Within WC, the (10-10) surface of TaMoN2 [P-3m1] (5.0 Å film) (remark: doubtful: it includes the strain energy of another functional's geometry) is found to have a specific surface energy of 2.16 J/m^2.
The (110) surface of chalcopyrite ZnGeP2 [I-42d] (5.8 Å film) was studied in PBE, where its specific surface energy equals 0.76 J/m^2.
Within r²SCAN, the (100) face of IrCu2Al3 [Cmmm, #65] (4.2 Å slab) (remark: doubtful: it includes the strain energy of another functional's geometry) is found to have a specific surface energy of 1.39 J/m^2.
The (010) face of ordered NbW0.5Mo0.5 [Cmmm, #65] (9.1 Å slab) was studied in WC (remark: doubtful: it includes the strain energy of another functional's geometry), where its specific surface energy equals 2.79 J/m^2.
Within SCAN, the (110) face of ordered GaP0.5As0.5 [C2/m, #12] (7.6 Å slab) (remark: doubtful: it includes the strain energy of another functional's geometry) is found to have a specific surface energy of 0.98 J/m^2.
Within PBEsol, the (100) face of HgTe (mercury telluride) [I-4m2, #119] (8.8 Å slab) is found to have a specific surface energy of 0.19 J/m^2.
The (100) face of Ga2Al3P2As3 [Imm2, #44] (4.0 Å slab) was studied in PBE+D3(BJ) (remark: doubtful: it includes the strain energy of another functional's geometry), where its specific surface energy equals 0.80 J/m^2.
The (010) face of Fe3Ni [Cmmm, #65] (5.8 Å slab) was studied in WC (remark: doubtful: it includes the strain energy of another functional's geometry), where its specific surface energy equals 2.62 J/m^2.
The (110) face of Ti2NbN3 [I4/mmm, #139] (6.4 Å slab) was studied in PET-OMAD-S (machine-learned potential), where its specific surface energy equals 1.13 J/m^2.
Within PBEsol, the (110) face of Au5Ag [C2/m, #12] (10.9 Å slab) is found to have a specific surface energy of 1.30 J/m^2.
The (010) face of Ta6CN5 [Amm2, #38] (9.1 Å slab) was studied in MACE-MPA-0 (machine-learned potential), where its specific surface energy equals 2.32 J/m^2.
Within PET-OMat-S (machine-learned potential), the (10-10) face of TiAl (titanium aluminide) [P-3m1, #164] (5.1 Å slab) is found to have a specific surface energy of 1.34 J/m^2.
The (010) surface of W2MoGe2Si4 [C2/m] (9.1 Å film) was studied in PET-OMat-S (machine-learned potential), where its specific surface energy equals 1.80 J/m^2.
Within LDA, the (100) face of orthorhombic palladium monosilicide (11.1 Å slab) (remark: doubtful: it includes the strain energy of another functional's geometry) is found to have a specific surface energy of 2.06 J/m^2.
Within r²SCAN, the (100) surface of ScAu2 [I4/mmm] (7.0 Å film) (remark: doubtful: it includes the strain energy of another functional's geometry) is found to have a specific surface energy of 1.69 J/m^2.
The (110) face of TiHfCN [P4/mmm, #123] (9.0 Å slab) was studied in LDA (remark: doubtful: it includes the strain energy of another functional's geometry), where its specific surface energy equals 1.80 J/m^2.
The (100) face of NbSiAs [P4/nmm, #129] (7.0 Å slab) was studied in PET-MAD-S 1.6 (machine-learned potential), where its specific surface energy equals 2.00 J/m^2.
Within PET-OMat-S (machine-learned potential), the (10-10) face of w-boron nitride [P6_3mc, #186] (11.0 Å slab) is found to have a specific surface energy of 2.04 J/m^2.
Experiment gives Al2O3 (phase not stated) a mean surface energy of 0.905 J/m² (face). The (100) face of theta-alumina (11.5 Å slab) was studied in SevenNet-l3i5 (machine-learned potential), where its specific surface energy equals 0.64 J/m^2.
Within SevenNet-l3i5+D3(BJ) (machine-learned potential), the (100) face of ordered Zr0.5Ti0.5O2 [Pmma, #51] (9.7 Å slab) is found to have a specific surface energy of 1.03 J/m^2.
The (10-10) face of α-gallium nitride (5.6 Å slab) was studied in r2SCAN+rVV10 (remark: doubtful: it includes the strain energy of another functional's geometry), where its specific surface energy equals 1.83 J/m^2.
Within PBE, the (11-20) face of hexagonal indium nitride (3.6 Å slab) is found to have a specific surface energy of 1.05 J/m^2.
Within PET-OMAD-S (machine-learned potential), the (11-20) face of In5N2As3 [R3m, #160] (4.0 Å slab) is found to have a specific surface energy of 0.33 J/m^2.
Experimentally, Si (Fd-3m) has a surface energy of 1.24 J/m² (single crystal, solid-vapour). Within PBEsol, the (001) face of beta-tin silicon (10.5 Å slab) is found to have a specific surface energy of 1.00 J/m^2.
The (001) face of ordered Hf0.5Zr0.5O2 [P2_1, #4] (10.6 Å slab) was studied in PBE, where its specific surface energy equals 2.01 J/m^2.
Within LDA, the (11-20) face of rhombohedral perovskite LaCuO3 (11.0 Å slab) (remark: doubtful: it includes the strain energy of another functional's geometry) is found to have a specific surface energy of 1.26 J/m^2.
Within PBE, the (010) face of ordered Sc0.6Al0.4N [Immm, #71] (4.4 Å slab) is found to have a specific surface energy of 0.93 J/m^2.
Within WC, the (10-10) face of Mg2SnS3 [P-3m1, #164] (9.8 Å slab) (remark: doubtful: it includes the strain energy of another functional's geometry) is found to have a specific surface energy of 0.91 J/m^2.
Within LDA, the (001) face of Al4SiO8 [C2/m, #12] (22.3 Å slab) (remark: doubtful: it includes the strain energy of another functional's geometry) is found to have a specific surface energy of 2.44 J/m^2.
Experimentally, ZrO2 (amorphous) has a mean surface energy of 0.7 J/m² (surface enthalpy, derived from calorimetric data). The (010) face of ZrO2 (zirconia) [Pnma, #62] (6.8 Å slab) was studied in SevenNet-0 (machine-learned potential), where its specific surface energy equals 1.26 J/m^2.
The (101) surface of θ-Al2Cu [I4/mcm] (3.8 Å film) was studied in PBE, where its specific surface energy equals 1.14 J/m^2.
Within PET-OMAD-S (machine-learned potential), the (100) face of TlGaTe2 (thallium gallium telluride) [I4/mcm, #140] (12.5 Å slab) is found to have a specific surface energy of 0.17 J/m^2.